MnNiO<sub>2</sub>F<sub>2</sub> [Cmmm] by r²SCAN+rVV10 (remark: not the ground state) → volume 10.3 Å³ per atom